| Formula | Symmetry | Case | Functional | Strain energy E$_{s}$ [meV atom⁻¹] | Shear stress [GPa] |
|---|---|---|---|---|---|
| WO$_{3}$ | P2$_{1}$/c, No. 14 | +2.4% [001]/[010] shear strain | WC | 0.829 | 0.790 |